DFT results

A randomly mixed alloy of Lu0.5Y0.5VO3 (space group Pnma, no. 62) was studied in r2SCAN+U, where its mixing energy equals 1.5 meV/atom, its interaction parameter equals 0.029 eV per shared site, its net spin moment equals 0.40 μB/atom, its density equals 6.90 g/cm³ and its volume above Vegard's law equals 0.0 %. A randomly mixed alloy of Zr0.75Nb2.25Zn3N (space group Fd-3m, no. 227) was studied in r2SCAN meta-GGA, where its mixing energy equals 2.0 meV/atom, its interaction parameter equals 0.025 eV per shared site, its density equals 7.99 g/cm³ and its volume above Vegard's law equals 0.4 %. A randomly mixed alloy of Zr0.476Ti0.524Te2 (space group P-3m1, no. 164) was studied in r2SCAN+rVV10, where its mixing energy equals 12.6 meV/atom, its interaction parameter equals 0.151 eV per shared site, its density equals 6.18 g/cm³ and its volume above Vegard's law equals 0.1 %. A random alloy of Nb2.25Ti0.75B4 (space group Immm) was studied in r2SCAN meta-GGA, where its mixing energy equals -26.0 meV/atom, its interaction parameter equals -0.324 eV per shared site, its density equals 6.66 g/cm³ and its volume above Vegard's law equals 0.0 %. A random alloy of ZnSnSb1.5As0.5 (space group I-42d) was studied in r2SCAN+rVV10, where its mixing energy equals 13.5 meV/atom, its interaction parameter equals 0.144 eV per shared site, its density equals 5.70 g/cm³ and its volume above Vegard's law equals 0.0 %. Within r2SCAN+rVV10, a randomly mixed alloy of ZnTeSe (Se fraction 0.511) (space group F-43m, no. 216) is found to have a mixing energy of 19.3 meV/atom, an interaction parameter of 0.155 eV per shared site, a density of 5.56 g/cm³ and a volume above Vegard's law of -0.1 %. Within r2SCAN meta-GGA, a randomly mixed alloy of V0.75Ti0.25N (space group Fm-3m, no. 225) is found to have a mixing energy of -12.5 meV/atom, an interaction parameter of -0.133 eV per shared site, a density of 5.85 g/cm³ and a volume above Vegard's law of 0.6 %. Within r2SCAN meta-GGA, a randomly mixed alloy of Hf2Ge0.75Ni0.25 (space group I4/mcm, no. 140) is found to have a mixing energy of 28.3 meV/atom, an interaction parameter of 0.452 eV per shared site, a net spin moment of 0.00 μB/atom, a density of 12.47 g/cm³ and a volume above Vegard's law of 0.5 %. Within r2SCAN meta-GGA, a randomly mixed alloy of AlScN (Al fraction 0.75) (space group P63mc, no. 186) is found to have a mixing energy of 96.3 meV/atom, an interaction parameter of 1.027 eV per shared site, a density of 3.35 g/cm³ and a volume above Vegard's law of 0.9 %. Within r2SCAN meta-GGA, a randomly mixed alloy of Cu0.75Ag0.25AlSe2 (space group I-42d, no. 122) is found to have a mixing energy of 7.2 meV/atom, an interaction parameter of 0.154 eV per shared site, a density of 4.83 g/cm³ and a volume above Vegard's law of -0.1 %. A randomly mixed alloy of Zr0.75Mg0.25 (space group P63/mmc, no. 194) was studied in r2SCAN meta-GGA, where its mixing energy equals 38.7 meV/atom, its interaction parameter equals 0.206 eV per shared site, its density equals 5.38 g/cm³ and its volume above Vegard's law equals -1.1 %. A randomly mixed alloy of Ti(Te0.7425S0.2575)2 (space group P-3m1, no. 164) was studied in r2SCAN+rVV10, where its mixing energy equals 11.6 meV/atom, its interaction parameter equals 0.091 eV per shared site, its density equals 5.44 g/cm³ and its volume above Vegard's law equals 3.1 %. Within r2SCAN meta-GGA, a random alloy of GaAs0.927N0.073 (space group F-43m) is found to have a mixing energy of 58.7 meV/atom, an interaction parameter of 1.742 eV per shared site, a density of 5.36 g/cm³ and a volume above Vegard's law of -0.1 %. Within r2SCAN meta-GGA, a randomly mixed alloy of (Ga0.9375Dy0.0625)2O3 (space group C2/m, no. 12) is found to have a mixing energy of 31.7 meV/atom, an interaction parameter of 1.353 eV per shared site, a density of 6.13 g/cm³ and a volume above Vegard's law of 0.8 %. Within r2SCAN meta-GGA, a randomly mixed alloy of MoIr0.5Rh0.5 (space group Pmma, no. 51) is found to have a mixing energy of -3.6 meV/atom, an interaction parameter of -0.029 eV per shared site, a density of 13.84 g/cm³ and a volume above Vegard's law of 0.0 %. A randomly mixed alloy of Gd0.5Ca0.5TiO3 (space group Pnma, no. 62) was studied in r2SCAN+U, where its mixing energy equals -3.0 meV/atom, its interaction parameter equals -0.059 eV per shared site, its net spin moment equals 0.60 μB/atom, its density equals 5.60 g/cm³ and its volume above Vegard's law equals 0.2 %. A randomly mixed alloy of Zn(Ta0.75Sb0.25)2O6 (space group P42/mnm, no. 136) was studied in r2SCAN meta-GGA, where its mixing energy equals 2.8 meV/atom, its interaction parameter equals 0.068 eV per shared site, its density equals 7.95 g/cm³ and its volume above Vegard's law equals 0.2 %. Within r2SCAN meta-GGA, a random alloy of Ta0.75Hf0.25Al3 (space group I4/mmm) is found to have a mixing energy of 3.6 meV/atom, an interaction parameter of 0.077 eV per shared site, a density of 6.79 g/cm³ and a volume above Vegard's law of -0.1 %. Within r2SCAN meta-GGA, a randomly mixed alloy of Ga0.867Ir0.133As (space group F-43m, no. 216) is found to have a mixing energy of 64.6 meV/atom, an interaction parameter of 1.118 eV per shared site, a net spin moment of 0.00 μB/atom, a density of 5.93 g/cm³ and a volume above Vegard's law of 0.5 %. Within r2SCAN meta-GGA, a randomly mixed alloy of AgAl0.25Ga0.75Se2 (space group I-42d, no. 122) is found to have a mixing energy of 0.6 meV/atom, an interaction parameter of 0.013 eV per shared site, a density of 5.44 g/cm³ and a volume above Vegard's law of 0.0 %. Within r2SCAN meta-GGA, a randomly mixed alloy of Cu0.75Ag0.25GaS2 (space group I-42d, no. 122) is found to have a mixing energy of 10.7 meV/atom, an interaction parameter of 0.228 eV per shared site, a density of 4.49 g/cm³ and a volume above Vegard's law of -0.1 %. A randomly mixed alloy of TaNbN (Ta fraction 0.5) (space group P-6m2, no. 187) was studied in r2SCAN meta-GGA, where its mixing energy equals -2.9 meV/atom, its interaction parameter equals -0.023 eV per shared site, its density equals 11.59 g/cm³ and its volume above Vegard's law equals 0.0 %. A randomly mixed alloy of Cu2CdSi0.75Ge0.25S4 (space group Pmn21, no. 31) was studied in r2SCAN meta-GGA, where its mixing energy equals 0.6 meV/atom, its interaction parameter equals 0.026 eV per shared site, its density equals 4.38 g/cm³ and its volume above Vegard's law equals 0.0 %. A randomly mixed alloy of Y3.833Sc2.167WO12 (space group R-3, no. 148) was studied in r2SCAN meta-GGA, where its mixing energy equals 13.7 meV/atom, its interaction parameter equals 0.187 eV per shared site, its density equals 5.58 g/cm³ and its volume above Vegard's law equals 0.6 %.